{"formula": "amorphous In-Ga oxide (In:Ga = 1:1)", "case": "O atom (bonded to 2 In and 1 Ga; 2.94 Å from the defect) at an O vacancy (charge 0; the missing O was bonded to 2 In and 1 Ga; nearest metals Ga at 1.6 Å, In at 2.0 Å, In at 2.3 Å, In at 3.6 Å and In at 3.7 Å)", "xc": "HSE06 on r2SCAN geometries", "remark": "such values missed their lab check; a learned potential made the glass", "¹⁷O QCC (C_Q) [MHz]": 6.21}
{"formula": "amorphous In-Zn oxide (In:Zn = 1:2)", "case": "O atom (bonded to 3 In and 1 Zn; 3.90 Å from the defect) at interstitial H (charge +1; as a hydroxyl; nearest metals Zn at 2.4 Å, Zn at 2.4 Å, Zn at 2.5 Å, Zn at 2.6 Å and In at 2.8 Å)", "xc": "HSE06 on r2SCAN geometries", "remark": "such values missed their lab check; a learned potential made the glass", "¹⁷O QCC (C_Q) [MHz]": -1.97}
{"formula": "amorphous In-Ga-Zn oxide (In:Ga:Zn = 1:2:1)", "case": "O atom (of a hydroxyl; neighbours Ga at 1.90 Å (which has 4 O), In at 2.27 Å (6 O), In at 2.60 Å (6 O); H at 0.973 Å; 0.97 Å from the defect) at interstitial H (charge -1; as a hydroxyl; nearest metals Ga at 2.5 Å, In at 2.7 Å, In at 3.0 Å, Ga at 3.1 Å and Zn at 3.1 Å)", "xc": "LAK on r2SCAN geometries", "remark": "such values missed their lab check; a learned potential made the glass; it may ionize in a larger cell; metals trap two of the electrons, and in HSE06 such forms are almost never as stable as charge +1", "¹⁷O QCC (C_Q) [MHz]": -6.56, "η (EFG)": 0.66}
{"formula": "amorphous ternary oxide containing indium and zinc in a mole ratio of 1 to 1", "case": "O atom (bonded to 3 In and 1 Zn; 3.42 Å from the defect) at an O vacancy with one H 4.6 Å away (charge -1; as H on metal; the missing O was bonded to 3 In and 1 Zn; the metals nearest to the vacant site are In at 1.7 Å, In at 2.3 Å, In at 2.5 Å, In at 2.5 Å and Zn at 3.5 Å)", "xc": "r²SCAN", "remark": "such values missed their lab check; a learned potential made the glass; it may ionize in a larger cell; metals trap two of the electrons, and in HSE06 such forms are almost never as stable as charge +1", "¹⁷O QCC (C_Q) [MHz]": -1.43, "η (EFG)": 0.77}
{"formula": "amorphous In-Ga oxide (In:Ga = 2:1)", "case": "O atom (bonded to 2 In and 2 Ga; 3.23 Å from the defect) at interstitial H (charge -1; as H on metal; nearest metals Ga at 1.7 Å, In at 1.9 Å, Ga at 3.0 Å, In at 3.2 Å and In at 3.4 Å)", "xc": "r²SCAN", "remark": "such values missed their lab check; a learned potential made the glass; the structure isn't a minimum in HSE06; usually not the lowest form at this charge", "¹⁷O QCC (C_Q) [MHz]": -2.34, "η (EFG)": 0.67}
{"formula": "amorphous ternary oxide containing indium and gallium in a mole ratio of 1 to 2", "case": "O atom (bonded to 3 In and 1 Ga; 3.06 Å from the defect) at interstitial H (charge +1; as a hydroxyl; nearest metals Ga at 2.5 Å, In at 2.6 Å, Ga at 2.7 Å, Ga at 2.8 Å and In at 3.2 Å)", "xc": "HSE06 on r2SCAN geometries", "remark": "such values missed their lab check; a learned potential made the glass", "¹⁷O QCC (C_Q) [MHz]": 1.59}
{"formula": "amorphous multicomponent oxide with In, Ga and Zn cations in a mole ratio of 1:1:4", "case": "O atom (bonded to 4 Zn; 3.29 Å from the defect) at an O vacancy holding one H (charge +1; as H on metal; the missing O was bonded to 1 In and 2 Zn; nearest metals Zn at 1.7 Å, Zn at 1.7 Å, Zn at 2.8 Å, In at 3.0 Å and In at 3.3 Å)", "xc": "HSE06 on r2SCAN geometries", "remark": "such values missed their lab check; a learned potential made the glass; includes a lasting rearrangement of the glass", "¹⁷O QCC (C_Q) [MHz]": 2.65}
{"formula": "amorphous ternary oxide containing indium and zinc in a mole ratio of 5 to 1", "case": "O atom (bonded to 4 In; 2.39 Å from the defect) at an O vacancy with one H 4.1 Å away (charge +1; as H on metal; the missing O was bonded to 4 In; the metals nearest to the vacant site are In at 2.2 Å, In at 2.3 Å, In at 2.5 Å, In at 2.7 Å and Zn at 2.9 Å)", "xc": "LAK on r2SCAN geometries", "remark": "such values missed their lab check; a learned potential made the glass", "¹⁷O QCC (C_Q) [MHz]": 2.34}
{"formula": "amorphous multicomponent oxide with In, Ga and Zn cations in a mole ratio of 2:1:2", "case": "O atom (bonded to 2 In and 2 Zn at 1.96 to 2.15 Å), pristine structure from quench run 7", "xc": "r²SCAN", "remark": "such values missed their lab check; a learned potential made the glass", "¹⁷O QCC (C_Q) [MHz]": -1.71, "η (EFG)": 0.41}
{"formula": "amorphous ternary oxide containing gallium and zinc in a mole ratio of 1 to 2", "case": "O atom (bonded to 1 Ga and 3 Zn; 3.79 Å from the defect) at interstitial H (charge -1; as a hydroxyl; nearest metals Zn at 2.3 Å, Zn at 2.4 Å, Zn at 2.6 Å, Zn at 2.7 Å and Ga at 3.0 Å)", "xc": "r²SCAN", "remark": "such values missed their lab check; a learned potential made the glass; metals trap two of the electrons, and in HSE06 such forms are almost never as stable as charge +1; includes a lasting rearrangement of the glass", "¹⁷O QCC (C_Q) [MHz]": 1.94, "η (EFG)": 0.73}
{"formula": "amorphous multicomponent oxide with In, Ga and Zn cations in a mole ratio of 2:3:1", "case": "O atom (bonded to 2 In and 2 Ga at 1.88 to 2.29 Å), pristine structure from quench run 5", "xc": "HSE06 on r2SCAN geometries", "remark": "such values missed their lab check; a learned potential made the glass", "¹⁷O QCC (C_Q) [MHz]": -2.84}
{"formula": "amorphous ternary oxide containing indium and gallium in a mole ratio of 3 to 1", "case": "O atom (bonded to 3 In; 3.42 Å from the defect) at an O vacancy (charge 0; the missing O was bonded to 2 In and 1 Ga; nearest metals In at 1.6 Å, Ga at 1.6 Å, In at 2.3 Å, In at 3.2 Å and Ga at 3.5 Å)", "xc": "LAK on r2SCAN geometries", "remark": "such values missed their lab check; a learned potential made the glass", "¹⁷O QCC (C_Q) [MHz]": 5.66}
{"formula": "amorphous ternary oxide containing indium and gallium in a mole ratio of 1 to 5", "case": "O atom (bonded to 3 Ga; 1.35 Å from the defect) at an O vacancy with two H 4.2 and 7.2 Å away (charge +2; as one H on metal and a hydroxyl; the missing O was bonded to 3 Ga; the metals nearest to the vacant site are Ga at 1.9 Å, Ga at 2.2 Å, Ga at 2.3 Å, Ga at 3.0 Å and Ga at 3.0 Å)", "xc": "r²SCAN", "remark": "such values missed their lab check; a learned potential made the glass", "¹⁷O QCC (C_Q) [MHz]": 4.92, "η (EFG)": 0.18}
{"formula": "amorphous ternary oxide containing gallium and zinc in a mole ratio of 5 to 1", "case": "O atom (of a hydroxyl; neighbours Ga at 1.90 Å (which has 3 O), Ga at 1.97 Å (5 O); H at 0.968 Å; 0.97 Å from the defect) at interstitial H (charge -1; as a hydroxyl; nearest metals Ga at 2.4 Å, Ga at 2.5 Å, Zn at 2.8 Å, Ga at 2.9 Å and Ga at 3.0 Å)", "xc": "LAK on r2SCAN geometries", "remark": "such values missed their lab check; a learned potential made the glass; metals trap two of the electrons; includes a lasting rearrangement of the glass", "¹⁷O QCC (C_Q) [MHz]": -6.70, "η (EFG)": 0.69}
{"formula": "amorphous Ga-Zn oxide (Ga:Zn = 1:1)", "case": "O atom (bonded to 2 Ga and 1 Zn at 1.82 to 1.95 Å) (the higher in coupling of 2 such), defect-free, quenched sample 6", "xc": "HSE06 on r2SCAN geometries", "remark": "such values missed their lab check; a learned potential made the glass", "¹⁷O QCC (C_Q) [MHz]": 6.54}
{"formula": "amorphous In-Zn oxide (In:Zn = 2:1)", "case": "O atom (bonded to 3 In and 1 Zn at 2.09 to 2.18 Å), defect-free, quenched sample 8", "xc": "HSE06 on r2SCAN geometries", "remark": "such values missed their lab check; a learned potential made the glass", "¹⁷O QCC (C_Q) [MHz]": 2.70}
{"formula": "amorphous InGaZnO4", "case": "O atom (bonded to 1 Ga and 2 Zn; 2.86 Å from the defect) at an O vacancy with one H 4.0 Å away (charge -1; as H on metal; the missing O was bonded to 1 In, 1 Ga and 1 Zn; the metals nearest to the vacant site are Ga at 1.4 Å, In at 1.7 Å, Zn at 2.2 Å, Zn at 3.3 Å and In at 3.5 Å)", "xc": "r²SCAN", "remark": "such values missed their lab check; a learned potential made the glass; metals trap two of the electrons, and in HSE06 such forms are almost never as stable as charge +1", "¹⁷O QCC (C_Q) [MHz]": 5.69, "η (EFG)": 0.67}
{"formula": "amorphous In₂O₃", "case": "O atom (bonded to 3 In at 2.03 to 2.06 Å), pristine structure from quench run 6", "xc": "HSE06 on r2SCAN geometries", "remark": "such values missed their lab check; a learned potential made the glass", "¹⁷O QCC (C_Q) [MHz]": 4.92}
{"formula": "amorphous In-Ga-Zn oxide (In:Ga:Zn = 3:2:1)", "case": "O atom (bonded to 2 In and 1 Ga; 3.59 Å from the defect) at an O vacancy (charge +2; the missing O was bonded to 1 In and 2 Ga; nearest metals Ga at 1.9 Å, Ga at 2.1 Å, In at 2.1 Å, In at 3.3 Å and Ga at 3.5 Å)", "xc": "HSE06 on r2SCAN geometries", "remark": "such values missed their lab check; a learned potential made the glass; includes a lasting rearrangement of the glass; the sign means little, as η is near 1", "¹⁷O QCC (C_Q) [MHz]": 4.17}
{"formula": "amorphous ternary oxide containing indium and zinc in a mole ratio of 1 to 3", "case": "O atom (bonded to 2 In and 2 Zn; 3.40 Å from the defect) at interstitial H (charge -1; as H on metal; nearest metals Zn at 1.6 Å, Zn at 2.4 Å, Zn at 2.4 Å, Zn at 2.7 Å and Zn at 3.2 Å)", "xc": "r²SCAN", "remark": "such values missed their lab check; a learned potential made the glass; usually not the lowest form at this charge; includes a lasting rearrangement of the glass", "¹⁷O QCC (C_Q) [MHz]": 2.62, "η (EFG)": 0.35}
{"formula": "amorphous ternary oxide containing gallium and zinc in a mole ratio of 2 to 1", "case": "O atom (bonded to 2 Ga and 1 Zn; 3.23 Å from the defect) at interstitial H (charge -1; as H on metal; nearest metals Ga at 1.6 Å, Ga at 2.5 Å, Zn at 2.6 Å, Ga at 2.9 Å and Ga at 3.1 Å)", "xc": "HSE06 on r2SCAN geometries", "remark": "such values missed their lab check; a learned potential made the glass; usually not the lowest form at this charge", "¹⁷O QCC (C_Q) [MHz]": -2.41}
{"formula": "amorphous In-Ga-Zn oxide (In:Ga:Zn = 4:1:1)", "case": "O atom (neighbours Ga at 1.85 Å (which has 4 O), In at 2.06 Å (5 O), In at 2.14 Å (5 O); 2.33 Å from the defect) at an O vacancy (charge +2; the missing O was bonded to 2 In and 1 Ga; nearest metals In at 2.5 Å, Ga at 2.6 Å, In at 2.6 Å, In at 3.2 Å and In at 3.5 Å)", "xc": "r²SCAN", "remark": "such values missed their lab check; a learned potential made the glass", "¹⁷O QCC (C_Q) [MHz]": 5.56, "η (EFG)": 0.13}
{"formula": "amorphous Ga₂O₃", "case": "O atom (bonded to 3 Ga at 1.86 to 1.94 Å) (the lower in coupling of 2 such), pristine structure from quench run 6", "xc": "HSE06 on r2SCAN geometries", "remark": "such values missed their lab check; a learned potential made the glass", "¹⁷O QCC (C_Q) [MHz]": 5.49}
{"formula": "amorphous In-Ga-Zn oxide (In:Ga:Zn = 10:1:1)", "case": "O atom (bonded to 2 In and 1 Ga; 3.29 Å from the defect) at an O vacancy holding one H (charge +1; as H on metal; the missing O was bonded to 3 In and 1 Zn; nearest metals In at 2.2 Å, In at 2.3 Å, Zn at 2.7 Å, In at 2.7 Å and Zn at 3.6 Å)", "xc": "LAK on r2SCAN geometries", "remark": "such values missed their lab check; a learned potential made the glass", "¹⁷O QCC (C_Q) [MHz]": 4.27}